Simulation summary

a threefold-coordinated Ga atom with one dangling bond and three N neighbours, near the interface between Si₃N₄ and the polar faces of GaN (0.6 Å into the GaN from interface 1, the Ga face, (0001), of GaN against Si3N4, total charge 0, reaction: Ga• + H2 → Ga-H + H) was studied in RPBE (remark: one path at one site in one model; a route with other bond changes is lower; the released atom ends up bonded, not free; an end point may not be fully relaxed; not checked against measurements), where its saddle-point energy relative to the neutral dangling bond and H₂ at infinite separation equals 1.75 eV.
A Si dangling bond (backed by three Si, a centre of the Pb family) near the interface of SiO₂ on strained Si₀.₇₅Ge₀.₂₅(110), lattice-matched in-plane to Si (0.9 Å into the Si0.75Ge0.25 from interface 1, total charge 0, reaction: Si• + H2 → Si-H + H) was studied in r²SCAN+rVV10 (remark: one path at one site in one model; the released atom ends up bonded, not free; the same calculation in HSE06 missed its lab check), where its saddle-point energy relative to the neutral dangling bond and H₂ at infinite separation equals 0.96 eV and its ΔE_rxn (separated reactants → separated products) equals 1.20 eV.
Within LC-ωPBE, a Si dangling bond back-bonded to three O atoms near the SiO₂/Si(110) interface (4.3 Å into the amorphous SiO2 from interface 2, total charge 0, reaction: Si• + H2 → Si-H + H) (remark: one path at one site in one model; the same calculation in HSE06 missed its lab check) is found to have a saddle-point energy relative to the neutral dangling bond and H₂ at infinite separation of 0.66 eV and a ΔE_rxn (separated reactants → separated products) of 0.25 eV.
Within HISS, a threefold-coordinated Si atom with one dangling bond and three C neighbours, near the interface between SiO₂ and the polar (0001) and (000-1) faces of 4H-SiC (model no. 3) (0.6 Å into the 4H-SiC from interface 1, the Si face, (0001), of 4H-SiC against SiO2, total charge 0, reaction: Si• + H2 → Si-H + H) (remark: one path at one site in one model; the released atom ends up bonded, not free; the same calculation in HSE06 missed its lab check) is found to have a saddle-point energy relative to the neutral dangling bond and H₂ at infinite separation of 0.80 eV, an energy of the final state with respect to the neutral dangling bond plus free H₂ of -1.81 eV and a ΔE_rxn (separated reactants → separated products) of 0.59 eV.
Within HSE06, a •N≡Ga3 center near the SiO₂ interface with polar GaN surfaces (1.0 Å into the GaN from interface 2, the N face, (000-1), of GaN against SiO2, total charge 0, reaction: N• + H2 → N-H + H) (remark: one path at one site in one model; not checked against measurements) is found to have a saddle-point energy relative to the neutral dangling bond and H₂ at infinite separation of 1.19 eV and a ΔE_rxn (separated reactants → separated products) of -0.15 eV.